DFT results

MACE-MPA-0 (machine-learned potential) gives triclinic TaNb<sub>3</sub>Mo in P-1 (remark: without LO-TO splitting) a maximum zone-center phonon frequency (no LO-TO splitting) of 212 cm^-1.
MACE-MPA-0 (machine-learned potential) gives tetragonal Sc<sub>5</sub>Bi<sub>4</sub>Se in I4/mmm (remark: without LO-TO splitting) a maximum zone-center phonon frequency (no LO-TO splitting) of 198 cm^-1.
MACE-MPA-0+D3(BJ) (machine-learned potential) predicts that orthorhombic GaSBr in Pmn2<sub>1</sub> (remark: without LO-TO splitting) has a maximum zone-center phonon frequency (no LO-TO splitting) of 347 cm^-1.
DFT (PBEsol) predicts that Cr8Ru5 in R-3m (remark: without LO-TO splitting) has a maximum zone-center phonon frequency (no LO-TO splitting) of 404 cm^-1.
PET-OMAD-S (machine-learned potential) predicts that tetragonal BaCuSi in P4/nmm (remark: without LO-TO splitting) has a maximum zone-center phonon frequency (no LO-TO splitting) of 305 cm^-1.
DFT (PBEsol) gives Sc4PdNi3 in R-3m (remark: without LO-TO splitting) a maximum zone-center phonon frequency (no LO-TO splitting) of 263 cm^-1.
DFT (PBEsol) predicts that rhombohedral CrNbCN in R3m (remark: without LO-TO splitting) has a maximum zone-center phonon frequency (no LO-TO splitting) of 678 cm^-1.
PET-MAD-S 1.6 (machine-learned potential) predicts that rhombohedral InSbSnS in R3m (remark: without LO-TO splitting) has a maximum zone-center phonon frequency (no LO-TO splitting) of 247 cm^-1.
DFT (PBEsol) predicts that tetragonal TiNb<sub>4</sub>Mo<sub>5</sub> in P4/mmm (remark: without LO-TO splitting) has a maximum zone-center phonon frequency (no LO-TO splitting) of 282 cm^-1.
MACE-MPA-0 (machine-learned potential) predicts that tetragonal Sc<sub>2</sub>Cu<sub>2</sub>Zn in P4/mbm (remark: without LO-TO splitting) has a maximum zone-center phonon frequency (no LO-TO splitting) of 229 cm^-1.
DFT (PBEsol) gives monoclinic TiTa<sub>2</sub>Se<sub>4</sub> in C2/m (remark: without LO-TO splitting) a maximum zone-center phonon frequency (no LO-TO splitting) of 275 cm^-1.
DFT (PBEsol) gives Y3RhPd2Sn3 in P-62m (remark: without LO-TO splitting) a maximum zone-center phonon frequency (no LO-TO splitting) of 198 cm^-1.